Simulation summary

Task: estimate the transition-state theory on r2SCAN+rVV10 (no better than guessing on published processes) result for the initial uptake of bis(ethylcyclopentadienyl)ruthenium after the inhibitor N,N-dimethylaniline (100 Pa; a layer with a one-molecule gap in each cell wherever it stays) on bare Ru(0001) versus methylated amorphous SiO2 (a model of SiOCH), with 2.8 Si-CH3 and 1.4 OH per nm² (precursor at 10 Pa) (remark: this method missed its lab check on sticking probabilities; first steps on ideal surfaces, not a film's selectivity; one patch of a glass that a learned potential made; the limits are for a further step that takes 1 s or no time; the slab may have a lower form; this approach missed its lab check on selectivity; uptake on Ru(0001) is rough; uptake on SiOCH may be too high).
Answer: lower limit of log10 of the uptake-rate ratio Ru(0001)/SiOCH at 150 °C 18.8 and upper limit of log10 of the uptake rate on Ru(0001) over that on SiOCH at 150 °C 22.8